Relaxed structures from a DFT study of a free-standing 0.75 nm thick (101) film of CuAl2 (I4/mcm); 12 atomic layers, both faces Al-terminated and cut 0.34 Å above the next Cu layer, with 4.3 F atoms/nm² adsorbed in an ordered layer on the top face

They can include metastable forms, forms that only their symmetry keeps from distorting, and reference structures, such as a clean host or a free molecule. Many lattices were held, and may come from another functional.

A film (8 Al, 4 Cu and 1 F atoms), relaxed in PBEsol:
13
Lattice="4.8699 0 0 1.1798 4.7248 0 0 0 21.3" pbc="T T F"
Al 1.719 3.585 7.587
Cu 4.13 3.3 7.863
Al 2.935 1.077 8.191
Al 0.565 1.73 9.384
Cu 5.393 4.273 9.758
Al 2.953 3.656 10.112
Al 2.954 1.201 11.175
Cu 0.523 0.548 11.654
Al 5.376 3.052 11.965
Al 3.036 3.674 13.091
Cu 1.833 1.516 13.461
Al 4.107 0.949 13.753
F 5.083 0.973 15.15

A film (8 Al, 4 Cu and 1 F atoms), relaxed in PBEsol:
13
Lattice="4.8699 0 0 1.1798 4.7248 0 0 0 21.3" pbc="T T F"
Al 1.818 3.638 7.497
Cu 4.216 3.331 7.789
Al 3.025 1.114 8.154
Al 0.656 1.748 9.338
Cu 5.47 4.279 9.689
Al 3.041 3.63 10.041
Al 3.025 1.218 11.193
Cu 0.617 0.473 11.58
Al 5.328 2.996 11.898
Al 3.071 3.665 13.294
Cu 1.782 1.389 13.473
Al 4.158 0.581 13.667
F 2.358 3.049 14.773

A film (8 Al, 4 Cu and 1 F atoms), relaxed in PBEsol:
13
Lattice="4.8699 0 0 1.1798 4.7248 0 0 0 21.3" pbc="T T F"
Al 1.825 3.549 7.474
Cu 4.234 3.222 7.751
Al 3.039 1.008 8.117
Al 0.673 1.645 9.277
Cu 5.489 4.185 9.665
Al 3.051 3.511 10.003
Al 3.085 1.07 11.21
Cu 0.642 0.421 11.529
Al 5.427 2.978 11.846
Cu 1.858 1.434 13.352
Al 3.011 3.718 13.352
Al 4.295 1.349 13.88
F 3.965 3.02 14.804

A film (8 Al, 4 Cu and 1 F atoms), relaxed in PBEsol:
13
Lattice="4.8699 0 0 1.1798 4.7248 0 0 0 21.3" pbc="T T F"
Al 1.73 3.42 7.448
Cu 4.14 3.141 7.731
Al 2.944 0.92 8.062
Al 0.574 1.558 9.24
Cu 5.4 4.101 9.623
Al 2.968 3.474 9.972
Al 2.969 1.033 11.05
Cu 0.539 0.348 11.506
Al 5.396 2.84 11.822
Al 3.047 3.434 12.949
Cu 1.843 1.288 13.328
Al 4.089 0.554 13.598
F 0.221 0.669 14.974

A film (8 Al, 4 Cu and 1 F atoms), relaxed in PBEsol:
13
Lattice="4.8699 0 0 1.1798 4.7248 0 0 0 21.3" pbc="T T F"
Al 1.872 3.633 7.573
Cu 4.283 3.35 7.855
Al 3.089 1.127 8.185
Al 0.72 1.776 9.373
Cu 5.549 4.316 9.75
Al 3.112 3.691 10.099
Al 3.118 1.244 11.168
Cu 0.691 0.575 11.64
Al 5.551 3.075 11.953
Al 3.208 3.684 13.075
Cu 2.003 1.531 13.454
Al 4.267 0.911 13.736
F 0.402 1.017 15.114

A film (8 Al, 4 Cu and 1 F atoms), relaxed in r2SCAN:
13
Lattice="4.8699 0 0 1.1798 4.7248 0 0 0 21.3" pbc="T T F"
Al 1.867 3.536 7.585
Cu 4.283 3.355 7.856
Al 3.087 1.136 8.231
Al 0.71 1.788 9.4
Cu 5.559 4.327 9.737
Al 3.118 3.708 10.094
Al 3.119 1.249 11.179
Cu 0.692 0.586 11.643
Al 5.565 3.084 11.94
Al 3.219 3.684 13.041
Cu 2.002 1.537 13.463
Al 4.255 0.919 13.72
F 0.389 1.02 15.085
